crystal & space group & case & theory & remark & result \\
\hline
MgZn2Te3 & Cmc21 & - & r²SCAN-L & doubtful: it includes the strain energy of another functional's geometry & ΔE$_{f}$ -0.68 eV/atom \\
purple plague (AuAl2) & Fm-3m & - & r²SCAN+SOC & - & mean density of states in a window of roughly ±0.2 eV centred on E$_{F}$ 0.286 states/eV per atom; mean magnitude of the group velocity on the Fermi surface 10.65 10⁵ m/s \\
La3AlO & P4/mmm & - & DFT-r2SCAN & - & ρλ along the c-axis 19.72 10⁻¹⁶ Ω m² \\
WSe$_{4}$ & P4/mcc & - & DFT-PBEsol & - & frequency of the lowest Γ-point optical mode (negative values denote imaginary frequencies) -167.0 1/cm \\
NiReB$_{2}$ & Amm2 & - & DFT-HSE06 & without LO-TO splitting & top zone-centre optical mode 697 1/cm \\
InCrCu$_{2}$O$_{4}$ & C2/m & - & DFT-HSE06 & not the ground state & largest local magnetic moment (spin contribution) 2.904 μ_B \\
CuAuCa$_{4}$ & I422 & -2% biaxial strain in the (001) plane & SevenNet-0 (machine-learned potential) & - & energy relative to the unstrained structure 4.634 meV/atom; average in-plane normal stress (+ tensile, − compressive) -1.294 GPa \\
NaBiZr2O6 & Imm2 & - & MACE-MPA-0 (machine-learned potential) & - & mean atomic volume 13.9 A^3/atom \\
Zr3Zn & Pm-3n & - & DFT-r2SCAN & - & a-axis length 5.486 Å; ρ$_{calc}$ 6.820 g/cm3; mean nearest-neighbor separation 2.824 Å \\
V$_{6}$Pb$_{2}$BaO$_{18}$ & C2 & - & DFT-HSE06 & - & distance from oxygen to the closest atom in its first coordination shell 1.619 Å; longest center-to-vertex distance in the O coordination polyhedron 1.807 Å \\
ScIn2AuO6 & P-1 & - & r²SCAN+D3(BJ) & - & computed VBM–CBM gap 2.07 eV \\
InLi$_{2}$LaO$_{4}$ & P$\bar{3}$m1 & - & DFT-r2SCAN & - & electron band mass 0.40 m₀ \\